DFT results

rutile-type CuF$_2$ [P4$_2$/mnm, #136] was studied in r2SCAN meta-GGA, where its net spin moment equals 0.33 μ_B/atom.

MnMoIr$_6$ [P-6m2, #187] ((1+1) SL) was studied in GGA-PBEsol, where its net spin moment equals 0.28 μ_B/atom.

Within GGA-PBEsol, SmCoSi [P4/nmm, #129] is found to have a net spin moment of 2.02 μ_B/atom.

Within r2SCAN meta-GGA, Co$_2$PtCu$_3$ [Amm2, #38] is found to have a net spin moment of 0.67 μ_B/atom.

MgCoNiIn [F-43m, #216] was studied in HSE06 hybrid DFT, where its net spin moment equals 0.41 μ_B/atom.

Fe$_3$Pd$_2$Pt$_2$Ni [I4mm, #107] ((1+1) SL) was studied in HSE12 (remark: doubtful: the cells may be in different spin or electronic states, so their differences needn't come from the stated change), where its net spin moment equals 1.55 μ_B/atom.

Fe$_2$In [P-3m1, #164] was studied in r2SCAN meta-GGA, where its net spin moment equals 1.72 μ_B/atom.

Within GGA-PBEsol, DyCuOTe [P4/nmm, #129] is found to have a net spin moment of 1.22 μ_B/atom.

Within GGA-PBEsol, ErIrGe$_3$ [I4mm, #107] is found to have a net spin moment of 0.49 μ_B/atom.

Within GGA-PBEsol, LaPrS$_2$Cl$_2$ [P4mm, #99] ((1+1) SL) is found to have a net spin moment of 0.33 μ_B/atom.

Within r2SCAN meta-GGA, ReWTe4 [P-6m2] (1 + 1 superlattice) is found to have a net spin moment of 0.15 μ_B/atom.

Within N12-SX, Ag$_2$AlFeS$_4$ [I-4, #82] is found to have a net spin moment of 0.62 μ_B/atom.